Formula, Symmetry, System, Method, Result
MnFe6CoB4, "Cmm2, orthorhombic", "neutral vacant B site (next to 2 B and 8 Fe), supercell size: 36 atoms", HSE06, density of states within about 0.4 eV of the Fermi level 0.286 states/eV per atom; spin polarisation near the Fermi level -32.46 %; net spin moment of the cell 61.76 μB; largest spin moment on one atom 3.267 μB
Mo5Al3, C2/c, "Mn substituting for Mo (14-fold site), 1 in 20", HSE06, density of states within about 0.4 eV of the Fermi level 0.417 states/eV per atom; spin polarisation near the Fermi level 10.31 %; net spin moment of the cell 3.338 μB; largest spin moment on one atom 3.535 μB
Rb2LaOsO6, "Fm-3m, cubic", "Zr dopant on a La site, 1/4 substitution", BEEF-vdW, density of states within about 0.4 eV of the Fermi level 0.567 states/eV per atom
Ta2W2S3Se5, Cm, -, vdW-DF-C09, density of states within about 0.4 eV of the Fermi level 0.349 states/eV per atom
La2PtNi4Sb3, "C222, orthorhombic", -, SOGGA, density of states within about 0.4 eV of the Fermi level 0.771 states/eV per atom
Ag3Zn2F8, "C2/m, monoclinic", -, HSE06, density of states within about 0.4 eV of the Fermi level 0.297 states/eV per atom
Rh4CuAl3, "Pmmm, orthorhombic", -, HSE06, density of states within about 0.4 eV of the Fermi level 0.285 states/eV per atom
1T-chromium ditelluride, "P-3m1, trigonal", -, rev-vdW-DF2, density of states within about 0.4 eV of the Fermi level 0.555 states/eV per atom; spin polarisation near the Fermi level 48.69 %; largest spin moment on one atom 2.676 μB